Computed values

When Fe4Pd5Pt4 [I4/m, #87] is calculated with r2SCAN, the mean Bader basin volume (Fe) is 10.1 Å³, the mean Bader basin volume (Pd) is 15.3 Å³ and the mean Bader basin volume (Pt) is 17.6 Å³.
We ran r2SCAN on Y2MgCu3Ga4 [P-4m2, #115] and found that its mean Bader basin volume (Y) is 16.3 Å³, its mean Bader basin volume (Mg) is 6.2 Å³, its mean Bader basin volume (Cu) is 18.1 Å³ and its mean Bader basin volume (Ga) is 21.0 Å³.
We ran r2SCAN on RhInGa [P-62m] and found that its mean Bader basin volume (Rh) is 19.4 Å³, its mean Bader basin volume (In) is 17.1 Å³ and its mean Bader basin volume (Ga) is 14.3 Å³.
We ran r²SCAN+rVV10 on K4HI2Cl [P2/m, #10] and found that its mean Bader basin volume (K) is 23.3 Å³, its mean Bader basin volume (H) is 28.4 Å³, its mean Bader basin volume (I) is 58.1 Å³ and its mean Bader basin volume (Cl) is 40.3 Å³.
When La2YAg [P4mm] is calculated with r2SCAN, the mean Bader basin volume (La) is 34.2 Å³, the mean Bader basin volume (Y) is 23.6 Å³ and the mean Bader basin volume (Ag) is 32.6 Å³.
When CaTcO4Br [C2/m, #12] is calculated with r2SCAN, the mean Bader basin volume (Ca) is 13.1 Å³, the mean Bader basin volume (Tc) is 11.4 Å³, the mean Bader basin volume (O) is 18.9 Å³ and the mean Bader basin volume (Br) is 44.8 Å³.
We ran r2SCAN on RhPd14Sn [Amm2, #38] and found that its mean Bader basin volume (Rh) is 15.3 Å³, its mean Bader basin volume (Pd) is 15.2 Å³ and its mean Bader basin volume (Sn) is 14.6 Å³.
We ran r²SCAN+rVV10 on KBr·H2O [Pmma] and found that its mean Bader basin volume (K) is 21.8 Å³, its mean Bader basin volume (O) is 22.1 Å³, its mean Bader basin volume (H) is 2.5 Å³ and its mean Bader basin volume (Br) is 46.5 Å³.
When Ra3In2O6 [I4/mmm, #139] is calculated with r2SCAN, the mean Bader basin volume (Ra) is 27.4 Å³, the mean Bader basin volume (In) is 13.7 Å³ and the mean Bader basin volume (O) is 15.5 Å³.
We ran r2SCAN on La4Ir2Pt [I-42d, #122] and found that its mean Bader basin volume (La) is 22.5 Å³, its mean Bader basin volume (Ir) is 31.8 Å³ and its mean Bader basin volume (Pt) is 31.6 Å³.
When TiVO4 [C2, #5] is calculated with r²SCAN+U, the mean Bader basin volume (Ti) is 6.9 Å³, the mean Bader basin volume (V) is 7.0 Å³ and the mean Bader basin volume (O) is 13.4 Å³.
We ran r2SCAN on YCu2In5 [Immm, #71] and found that its mean Bader basin volume (Y) is 19.9 Å³, its mean Bader basin volume (Cu) is 18.1 Å³ and its mean Bader basin volume (In) is 23.4 Å³.